| compound | case | functional | remark | isotropic ⁶⁹Ga hyperfine coupling a [MHz] | axial ⁶⁹Ga hyperfine coupling b (A∥ = a + 2b) [MHz] |
|---|---|---|---|---|---|
| β-Ga$_2$O$_3$ | Ga-site Cr (CrGa), charge 0, spin 3/2, on the Ga site with 6 O at a mean 2.00 Å, about Cs symmetry, nucleus: Ga with 4 O at 1.83 to 1.86 Å, 3.3 Å from the atom with the most spin | r2SCAN on HSE06 geometries | the isotropic part lacks core polarization; in a test radical the isotropic part was over 25% off the all-electron value | 11.7 | 0.78 |
| GaN (gallium nitride) | B–B defect pair (BGa–BGa), charge +1, spin 1/2, about C1 symmetry, nucleus: Ga with 4 N at 1.91 to 2.01 Å, 2.01 Å from the atom with the most spin | HSE06 hybrid DFT | the isotropic part lacks core polarization | -89.0 | -2.92 |